Computed values

Q: What does r²SCAN give for Al2O3 (space group R-3c, No. 167) (corundum phase, [10-10] compression, transverse and shear stresses relaxed) (remark: past the first instability in r2SCAN)?
A: The d(Al–O) of the most stretched bond at compressive strain εc = 20% is 1.928 Å, the d(Al–O) of the most stretched bond at compressive strain εc = 22% is 1.944 Å, the d(Al–O) of the most stretched bond at compressive strain εc = 24% is 1.967 Å, the d(Al–O) of the most stretched bond at compressive strain εc = 25% is 1.986 Å and the d(Al–O) of the most stretched bond at compressive strain εc = 25.5% is 2.040 Å.